Task: estimate the B2GP-PLYP-D3(BJ)//ωB97X-D3(BJ) result for the electron-induced dipolar dissociation of gaseous TaCl4(OH) into TaCl4⁺ and OH⁻ (remark: not checked against measurements).
Answer: 0 K thermochemical threshold energy 9.72 eV